pristine (0001) facet of α-phase Al2O3, F atom (in F4Mo; bonded to Mo, and to Al of the surface) of reacted MoF6 (split into F4Mo (on Al and O) and 2 × F (on Al)), adsorption density 0.73 nm⁻²
functional: HSE06 ΔSCF on r²SCAN+rVV10 geometries
remark: not checked against measurements; other products may be lower
chemical shift ΔEb of the fluorine 1s binding energy relative to fluorine bonded to molybdenum in MoF6 vapour: -2.13 eV

hydroxylated m-HfO2(-111) with terminal and bridging OH coverages of 2.3 and 2.3 nm⁻², F atom (bonded to H, and to Hf of the surface; donating an H bond to O) of intact adsorbed HF, adsorption density 0.76 nm⁻²
functional: PBEsol ΔSCF on r²SCAN+rVV10 geometries
remark: not checked against measurements; at best metastable, as a reacted form is lower
chemical shift ΔEb of the fluorine 1s binding energy relative to fluorine bonded to hydrogen in HF vapour: -2.71 eV